Mo/o-Hf$_{0.5}$Zr$_{0.5}$O$_2$/Mo stack in short circuit ((001)-oriented Pca2_1 film, (110)-oriented metal), 8 cation planes thick, ordered alloy, bcc Mo strained to fit the film, abrupt single-domain model, polarization counted from cubic fluorite | TASK on r2SCAN+rVV10 geometries (remark: not checked against measurements) | internal electric field along the film normal (positive along the polarization): -0.5 MV/cm